an antiparallel bilayer of HfS2 on GaS in AbbA AcB stacking, sites lettered from the bottom, anions in capitals, strained to a common lattice by DFT-LDA (remark: not checked against measurements) => stacking energy relative to AbbA BaC 44.37 meV per unit cell, d_int (distance between the layers' facing atomic planes) 3.518 Å, electrostatic potential jump from the vacuum below to the vacuum above -160.2 mV
antiparallel PtSe2/GaSe heterobilayer with AbbA AcB stacking (PtSe2 on top), sites labeled bottom to top, uppercase for anions and lowercase for cations, strained to the same lattice parameter by HSE06-D3(BJ) on r2SCAN+rVV10 geometries (remark: not checked against measurements; sensitive to the layer spacing, which this method didn't relax) => stacking energy relative to AbbA BaC 125.53 meV per unit cell
antiparallel bilayer of CdI2-type CaCl2 on InSe midway between AbbA BaC and AbbA CbA stacking, sites labeled bottom to top, uppercase for anions and lowercase for cations, strained to the same lattice parameter by r2SCAN+rVV10 (remark: not checked against measurements) => stacking energy relative to AbbA BaC 19.43 meV per unit cell, d_int (distance between the layers' facing atomic planes) 3.230 Å, electrostatic potential jump from the vacuum below to the vacuum above 72.4 mV
antiparallel bilayer of SnS2 on GaSe with its upper layer shifted 5/6 of the cell's long diagonal from AbbA AcB stacking, sites lettered from the bottom, anions in capitals, strained to a common lattice, AbbA BaC is at 1/3 by r2SCAN+rVV10 (remark: not checked against measurements) => stacking energy relative to AbbA BaC 45.98 meV per unit cell, d_int (distance between the layers' facing atomic planes) 3.574 Å, electrostatic potential jump from the vacuum below to the vacuum above -27.2 mV
an antiparallel bilayer of ZrSe2 on GaSe midway between AbbA BaC and AbbA CbA stacking, sites lettered from the bottom, anions in capitals, strained to a common lattice by HSE06-D3(BJ) on r2SCAN+rVV10 geometries (remark: not checked against measurements; sensitive to the layer spacing, which this method didn't relax) => stacking energy relative to AbbA BaC 8.34 meV per unit cell
antiparallel two-layer stack with the lower GaS layer on AbbA sites and the upper SnS2 layer on CbA sites, sites labeled bottom to top, uppercase for anions and lowercase for cations, strained to the same lattice parameter by HSE06-D3(BJ) on r2SCAN+rVV10 geometries (remark: not checked against measurements; sensitive to the layer spacing, which this method didn't relax) => stacking energy relative to AbbA BaC -2.45 meV per unit cell